DFT results

With ωB97M-V//ωB97X-D3(BJ), we obtain for gaseous SeCl(OiPr) (name: chloro(isopropoxo)selenium) a Se 4p AO contribution to the excess-electron MO (optimized anion) of 82 %, a Cl 3p AO contribution to the excess-electron MO (optimized anion) of 12 % and an rms radius of the anion orbital holding the extra electron after geometry relaxation of 1.7 Å.

Calculations on gaseous SeCl(NCO) (name: chloro(isocyanato)selenium) with ωB97M-V//ωB97X-D3(BJ) yield a Se 4p AO contribution to the excess-electron MO (optimized anion) of 79 %, a Cl 3p AO contribution to the excess-electron MO (optimized anion) of 9 %, a N 2p AO contribution to the excess-electron MO (optimized anion) of 4 % and an rms radius of the anion orbital holding the extra electron after geometry relaxation of 1.8 Å.

Calculations on gaseous SeF2 (name: selenium difluoride) with ωB97M-V//ωB97X-D3(BJ) yield a Se 4p AO contribution to the excess-electron MO (optimized anion) of 84 %, a F 2p AO contribution to the excess-electron MO (optimized anion) of 15 % and an rms radius of the anion orbital holding the extra electron after geometry relaxation of 1.5 Å.

With ωB97M-V//ωB97X-D3(BJ), we obtain for gaseous SeBr2 (name: selenium dibromide) a Se 4p AO contribution to the excess-electron MO (optimized anion) of 79 %, a Br 4p AO contribution to the excess-electron MO (optimized anion) of 21 % and an rms radius of the anion orbital holding the extra electron after geometry relaxation of 1.8 Å.

Calculations on gaseous SeMeCl (name: chloro(methyl)selenium) with ωB97M-V//ωB97X-D3(BJ) yield a Se 4p AO contribution to the excess-electron MO (optimized anion) of 65 %, a Cl 3p AO contribution to the excess-electron MO (optimized anion) of 30 % and an rms radius of the anion orbital holding the extra electron after geometry relaxation of 2.0 Å.

With ωB97M-V//ωB97X-D3(BJ), we obtain for gaseous Se(SiH3)Cl (name: chloro(silyl)selenium) a Se 4p AO contribution to the excess-electron MO (optimized anion) of 63 %, a Cl 3p AO contribution to the excess-electron MO (optimized anion) of 32 % and an rms radius of the anion orbital holding the extra electron after geometry relaxation of 2.0 Å.

Calculations on gaseous SeOF2 (name: difluorooxoselenium) with ωB97M-V//ωB97X-D3(BJ) yield a Se 4p AO contribution to the excess-electron MO (optimized anion) of 57 %, an O 2p AO contribution to the excess-electron MO (optimized anion) of 31 %, a F 2p AO contribution to the excess-electron MO (optimized anion) of 10 % and an rms radius of the anion orbital holding the extra electron after geometry relaxation of 1.5 Å.

Calculations on gaseous Se(NH2)(OiPr) (name: amido(isopropoxo)selenium) with ωB97M-V//ωB97X-D3(BJ) yield a Se 4p AO contribution to the excess-electron MO (optimized anion) of 51 %, an O 2p AO contribution to the excess-electron MO (optimized anion) of 23 %, a N 2p AO contribution to the excess-electron MO (optimized anion) of 17 % and an rms radius of the anion orbital holding the extra electron after geometry relaxation of 2.0 Å.